First-principles data

Crystal	Symmetry	Method	Result
SnPb₂SiO₈	P2	DFT-PBEsol	mean interatomic distance between lead and its 6 nearest neighbouring atoms 2.198 Å
KBiPb	Imma	DFT (r2SCAN)	mean interatomic distance between lead and its 6 nearest neighbouring atoms 3.335 Å
SnPb₂Mg₃Se₆	C2/m	DFT-PBE	mean interatomic distance between lead and its 6 nearest neighbouring atoms 3.078 Å; mean interatomic distance between tin and its 6 nearest neighbouring atoms 3.047 Å
Mg₃SnPb₂S₃Se₃	Cm	DFT-PBE	mean interatomic distance between lead and its 6 nearest neighbouring atoms 3.025 Å; mean interatomic distance between tin and its 6 nearest neighbouring atoms 3.006 Å
BaSrTiPbO₆	Cm	DFT-PBEsol	mean interatomic distance between lead and its 6 nearest neighbouring atoms 2.158 Å; mean interatomic distance between titanium and its 6 nearest neighbouring atoms 1.966 Å
HgPb2SnS4	P2/m	DFT-PBEsol	mean interatomic distance between lead and its 6 nearest neighbouring atoms 2.928 Å; mean interatomic distance between mercury and its 6 nearest neighbouring atoms 2.805 Å
SnPbGeSiO₈	Pmmm	DFT-PBEsol	mean interatomic distance between lead and its 6 nearest neighbouring atoms 2.101 Å
MgSn3PbSe3Te2	Cm	DFT-PBE	mean interatomic distance between lead and its 6 nearest neighbouring atoms 3.151 Å; mean interatomic distance between tin and its 6 nearest neighbouring atoms 3.123 Å